amorphous indium gallium zinc oxide with an atomic ratio of In:Ga:Zn = 2:3:1, O atom (of a hydroxyl; neighbours Ga at 1.85 Å (which has 4 O), In at 2.21 Å (6 O); H at 1.000 Å; 1.0 Å from the defect) at interstitial H (charge +1; as a hydroxyl; nearest metals Ga at 2.4 Å, In at 2.6 Å, In at 2.9 Å, Zn at 3.0 Å and Ga at 3.1 Å)
functional: r2SCAN with a full core hole
remark: such values missed their lab check; a learned potential made the glass; includes a lasting rearrangement of the glass
shift of the onset of the O K-edge absorption (relative to the same atom without the defect): 2.31 eV
shift of the centroid of the O K-edge absorption (relative to the same atom without the defect): 1.58 eV

amorphous indium gallium zinc oxide with an atomic ratio of In:Ga:Zn = 1:2:1, O atom (neighbours Zn at 1.94 Å (which has 4 O), Ga at 1.98 Å (5 O), Zn at 2.08 Å (4 O), Ga at 2.15 Å (5 O); 2.52 Å from the defect) at an O vacancy (charge +2; the missing O was bonded to 1 In and 2 Zn; nearest metals Zn at 2.0 Å, In at 2.0 Å, Zn at 2.1 Å, Ga at 3.5 Å and In at 3.7 Å)
functional: r2SCAN with a full core hole
remark: such values missed their lab check; a learned potential made the glass; includes a lasting rearrangement of the glass
shift of the onset of the O K-edge absorption (relative to the same atom without the defect): -0.43 eV
shift of the centroid of the O K-edge absorption (relative to the same atom without the defect): -0.04 eV